Calculated properties

We ran DFT-PBEsol on ScTi3N4 in #194 (with the lattice vectors of YTi3N4) and found that its incompressibility is 211 GPa. When InGaMgSe4 in R3m is calculated with PBEsol+D3, the incompressibility is 50 GPa. We ran DFT-PBEsol on Lu2Pt2In in #127 and found that its incompressibility is 118 GPa. When Mo2Re2S7Te in #6 is calculated with r2SCAN+D3(BJ), the incompressibility is 49 GPa.